First-principles data

r²SCAN+U predicts that Ca2Fe3Sb2O12 in #12 has a net moment of 0.00 μB/atom.